Calculated properties

## monoclinic BaSn<sub>2</sub>Cl<sub>6</sub> in C2/m
r2SCAN+rVV10 results
electron m* (∥ b): 0.26 m_e
m<sub>e</sub>* along a: 1.1 m_e

## trigonal KFeCr<sub>2</sub>O<sub>8</sub> in P-3
r2SCAN+U results
effective mass of conduction electrons within the a–b plane: 2.1 m_e
m<sub>e</sub>* along c: 47 m_e

## Tl2CdF8 in C2/m
DFT-r2SCAN results
electron effective mass m<sub>e</sub>* at 6° to [10−1]: 0.41 m_e
electron m* (∥ b): 0.44 m_e
electron effective mass at 20° from the normal to the ab plane: 0.52 m_e

## monoclinic BiICl<sub>2</sub> in C2/m
r2SCAN+rVV10 results
m<sub>e</sub>* (⊥ bc): 0.50 m_e
electron m* (∥ b): 0.61 m_e
m<sub>e</sub>* along c: 2.4 m_e

## CuMoF6 in P-1
r2SCAN+U results
electron effective mass m<sub>e</sub>* at 2° to [101]: 6.3 m_e
m<sub>e</sub>* at 9° from the (010) plane normal: 11 m_e
electron effective mass m<sub>e</sub>* at 10° to [10−1]: 47 m_e

## monoclinic MnInSn<sub>2</sub>S<sub>5</sub> in P2<sub>1</sub>
r2SCAN+rVV10 results
electron effective mass m<sub>e</sub>* at 8° to [10−1]: 1.9 m_e
conduction-band effective mass 31° off the bc-plane normal: 2.2 m_e
electron m* (∥ b): 3.6 m_e

## trigonal NaRaPO<sub>4</sub> in P3m1
DFT-r2SCAN results
effective mass of conduction electrons within the a–b plane: 0.46 m_e
m<sub>e</sub>* along c: 0.44 m_e

## rhombohedral Ac<sub>6</sub>OsO<sub>12</sub> in R-3
DFT-r2SCAN results
effective mass of conduction electrons within the a–b plane: 17 m_e
m<sub>e</sub>* along c: 14 m_e

## CuH in P63mc
DFT-r2SCAN results
effective mass of conduction electrons within the a–b plane: 2.8 m_e
m<sub>e</sub>* along c: 0.15 m_e

## trigonal BaInAlF<sub>6</sub> in P3m1
DFT-r2SCAN results
effective mass of conduction electrons within the a–b plane: 1.6 m_e
m<sub>e</sub>* along c: 0.67 m_e

## orthorhombic TlSr<sub>2</sub>ScO<sub>5</sub> in Ima2
DFT-r2SCAN results
m<sub>e</sub>* along a: 0.35 m_e
m<sub>e</sub>* along c: 0.75 m_e
electron m* (∥ b): 0.80 m_e

## AgCo(SeO4)2 in C2/m
r2SCAN+U results
electron m* (∥ b): 1.2 m_e
m<sub>e</sub>* along a: 1.8 m_e
conduction-band effective mass normal to the (001) plane: 6.5 m_e

## CsPtO2 in Cmcm
r2SCAN+rVV10 results
m<sub>e</sub>* along c: 4.9 m_e

## triclinic C<sub>9</sub>H<sub>9</sub>NO<sub>3</sub>S in P-1
r2SCAN+rVV10 results
electron effective mass along a direction 5° from [100]: 2.1 m_e
electron effective mass at 16° from the normal to the ab plane: 23 m_e

## triclinic C<sub>12</sub>H<sub>19</sub>CuN<sub>5</sub>O<sub>2</sub>S in P-1
r2SCAN+rVV10 results
effective mass of electrons at an angle of 4° to the crystallographic b axis: 48 m_e

## tetragonal RbCeTe<sub>4</sub> in P4/nbm
r2SCAN+rVV10 results
effective mass of conduction electrons within the a–b plane: 2.0 m_e
m<sub>e</sub>* along c: 48 m_e